According to HISS, a sheet of ZrSnS4 [C2/m] (1 layer) has an EA of 5.1 eV.